Calculated properties

## ZrTiSi2 in P21/m, Zn substituting for Si (next to 2 Si, 4 Ti and 3 Zr), under +1% of biaxial strain in the (100) plane (on the ordered crystal's own axes), 6.25% Zn
DFT (PBE) results
electronic DOS in a window of about ±0.4 eV centered on the Fermi energy: 0.436 states/eV per atom

## Ge2MoCrTe6 in R3, sheet, 1 layer
SevenNet-l3i5 (machine-learned potential) results
remark: doubtful: it includes the strain energy of another functional's geometry
formation energy per atom: -0.14 eV atom⁻¹

## alpha-sodium aluminate, neutral H interstitial defect, 52-atom cell
PBEsol+D3(BJ) results
theoretical HOMO-LUMO gap: 1.473 eV

## CuSnO2 in No. 99, 2D sheet, 3 layers
PBE+D3(BJ) results
cleavage energy: 0.40 J/m²